Calculated properties

PET-OMat-S+D3(BJ) (machine-learned potential) gives α-Bi2SeO5 [Aem2] ((100)-plane biaxial strain: +1.6%, cell clamped out of plane) a lowest ω_opt(Γ) (< 0 if imaginary) of -36.95 1/cm.
PBEsol predicts that sodium lithium arsenide (NaLi2As) [Fm-3m] (constrained to the NaLi2Sb lattice) (remark: doubtful) has a static dielectric constant ε0 of 32.3.
r2SCAN gives antifluorite Li2Te ((001)-plane biaxial strain: -1.5%, cell clamped out of plane) a static dielectric constant ε0 of 7.8.
PBEsol gives platinum boride (Pt2B) [P63/mmc] a ρ0λ along c of 9.343 10⁻¹⁶ Ω m² and an energy difference ΔE with respect to the Pnnm phase of 52.79 meV atom⁻¹.
optB88-vdW predicts that barium silver bromide (BaAg2Br8) [I422] (uniaxially strained by +2% along [110], zero transverse strain) has a calculated band-gap energy of 0.00 eV.
r2SCAN predicts that Sc3Ni2Zn intermetallic [P4/mmm] (remark: without LO-TO splitting) has a top zone-centre optical mode of 269 1/cm.
r2SCAN predicts that Ge1 O8 Sn3 [Immm] has a V/N of 11.4 A^3/atom.
AM05 gives MgRhZn intermetallic [Pm] an average DOS within approximately ±0.2 eV of the Fermi level of 0.330 states/eV per atom.